Calculated properties

r2SCAN+rVV10 predicts that the reaction Ta(NMe2)5 → Ta(NMe2)4* + NMe2* (Ta(NMe2)5 = pentakis(dimethylamido)tantalum) at a full inhibitor layer of aniline (bound by aniline → C6H6N* + ½ H2; 2.7 per nm²), less one molecule per cell, on bare W(110) slab (1.48 nm² of surface per supercell) has a reacting Ta···N separation at the transition state of 3.08 Å and a reacting N···W separation at the transition state of 2.25 Å. r2SCAN+rVV10 gives the reaction [C5H14NSi]* + Ta(NtBu)(NMe2)3 → NMe2* + [C5H14NSi]Ta(NtBu)(NMe2)2* (Ta(NtBu)(NMe2)3 = (tert-butylimido)tris(dimethylamido)tantalum) at a full inhibitor layer of (dimethylamino)trimethylsilane (bound by SiMe3(NMe2) → SiC5H14N* + ½ H2; 2.0 per nm²) on bare Mo(110) slab (1.54 nm² of surface per supercell) (remark: an unconfirmed saddle) a shorter reacting Ta-N distance at the transition state of 2.21 Å, a longer reacting Ta-N distance at the transition state of 3.53 Å and a reacting N···Mo separation at the transition state of 5.08 Å.